ordered TiS1.5Se0.5, atomically thin sheet; PBEsol+SOC; ionization potential 6.23 eV
WTeSe, atomically thin sheet; DFT (r2SCAN) (remark: doubtful); ionization potential 5.00 eV
hafnium dioxide (HfO2), atomically thin sheet, -1.2% biaxial strain in its plane; WC; ionization potential 8.26 eV
plumbous oxide (PbO), atomically thin sheet; DFT (PBE); ionization potential 4.59 eV
TiSeTe, atomically thin sheet; DFT (r2SCAN); ionization potential 5.79 eV
gallium monosulfide (GaS), atomically thin sheet; DFT (PBEsol); ionization potential 6.32 eV
thallous bromide (TlBr), atomically thin sheet; DFT (PBE); ionization potential 5.43 eV
gallium monotelluride (GaTe), atomically thin sheet, +0.75% uniaxial strain along a shortest lattice vector; DFT (PBEsol); ionization potential 5.35 eV
ordered Hf0.5Ti0.5S3, atomically thin sheet, +2% biaxial strain in its plane; hybrid DFT (HSE06) (remark: doubtful); ionization potential 6.37 eV
Sb2SeTe2, atomically thin sheet, +2.4% biaxial strain in its plane; DFT (r2SCAN); ionization potential 5.29 eV
MnBi2Te4, atomically thin sheet; DFT-LDA; ionization potential 4.85 eV
SnSSe, atomically thin sheet; DFT (PBEsol) (remark: doubtful); ionization potential 6.00 eV
CaZnCl4, atomically thin sheet; hybrid DFT (HSE06); ionization potential 8.91 eV
GeSb2Se4, atomically thin sheet, -1% uniaxial strain in its plane, at right angles to a shortest lattice vector; DFT (PBE) (remark: doubtful); ionization potential 4.80 eV
SbInSe2Te, sheet, +2% biaxial strain in its plane; HSE06@PBE; ionization potential 5.69 eV
BiCl3, sheet, -1.6% uniaxial strain in its plane, at right angles to a shortest lattice vector; DFT (PBE); ionization potential 7.78 eV
MoW3Se6Te2, atomically thin sheet, +2% uniaxial strain in its plane, at right angles to a shortest lattice vector, other dimensions held; DFT (PBEsol) (remark: doubtful); ionization potential 4.87 eV
molybdenum(IV) selenide (MoSe2), atomically thin sheet; PBE+rVV10L; ionization potential 5.34 eV
HfPtSSe3, atomically thin sheet; DFT (PBE) (remark: doubtful); ionization potential 5.35 eV
LaOBiS2, sheet, +1.6% biaxial strain in its plane; DFT (PBE); ionization potential 5.39 eV
HfZrO3Te, atomically thin sheet, +1% uniaxial strain along a shortest lattice vector; MS2 (remark: doubtful); ionization potential 5.26 eV
GeSSe, atomically thin sheet; MS2 (remark: doubtful); ionization potential 5.88 eV
SnGeS2Se2, sheet; DFT (PBEsol) (remark: doubtful); ionization potential 6.07 eV
ordered Mg0.5Hg0.5Cl2, atomically thin sheet; MS2; ionization potential 7.79 eV
platinum disulphide (PtS2), atomically thin sheet, +2.4% biaxial strain in its plane; DFT (PBE); ionization potential 6.30 eV
KBiCl4, atomically thin sheet; DFT (r2SCAN); ionization potential 7.66 eV
Ga4Te2SeS, atomically thin sheet; DFT (PBEsol) (remark: doubtful); ionization potential 5.47 eV
WMoSe4, sheet; PW91; ionization potential 5.26 eV
HfZrSnS6, atomically thin sheet, +2.4% biaxial strain in its plane; hybrid DFT (HSE06); ionization potential 7.43 eV
PtTe2, sheet, +0.75% uniaxial strain along a shortest lattice vector; DFT (r2SCAN); ionization potential 4.91 eV
WMoS4, sheet; DFT-LDA; ionization potential 6.05 eV
PdPtSe2S2, atomically thin sheet, +0.75% uniaxial strain along a shortest lattice vector; DFT (PBEsol); ionization potential 5.34 eV